Calculated properties

HSE run on CaLaCo₄P₄ [P4/mmm], (101) slab, 3.5 Å thick film finished: net magnetic moment μ = 0.50 μB/atom
r²SCAN+SOC run on TaRu₃Si₂ [P4/mmm], neutral Ta antisite on the Ru site (Ta_Ru) (14-fold site), pure-element reservoirs, 24-atom supercell (remark: doubtful: it includes the strain energy of another functional's geometry) finished: energy of formation = 1.90 eV
r²SCAN run on ZrMoSi [Pnma], (010) slab, 7.0 Å thick film finished: mean nearest-neighbour distance = 2.574 Å, distance between the top and bottom atomic planes of the slab = 5.525 Å, minimum interatomic distance = 2.501 Å
BEEF-vdW run on Na₆CrFeSi₂C₂O₁₄ [Pm] (remark: not the ground state; doubtful: it includes the strain energy of another functional's geometry) finished: enthalpy of formation = -2.03 eV/atom